DFT results

C (Fd-3m), Ag on C's site, charge -2, spin 1/2, about Cs symmetry, nucleus: C with 3 C at 1.47 to 1.49 Å and 1 Ag at 1.90 Å, 3.05 Å from the atom with the most spin, mean of 2 alike
functional: HSE06
¹³C Fermi contact term a: 6.57 MHz
axial component b of the carbon-13 hyperfine tensor (A∥ = a + 2b): 8.69 MHz
atomic spin population (Voronoi partitioning): 0.066 electrons
integrated s spin density inside the atomic PAW sphere: 0.002 electrons
spin-up minus spin-down p occupation in the atom's PAW sphere: 0.043 electrons

4H-SiC (P63mc), substitutional technetium on the silicon site (Tc_Si), 4H polytype, charge +1, spin 1, on the quasi-cubic site of Si, about C3v symmetry, nucleus: C with 4 Si at 1.89 to 1.92 Å, 3.08 Å from the atom with the most spin
functional: PBEsol on HSE06 geometries
¹³C Fermi contact term a: -0.74 MHz
axial component b of the carbon-13 hyperfine tensor (A∥ = a + 2b): 0.55 MHz
atomic spin population (Voronoi partitioning): -0.003 electrons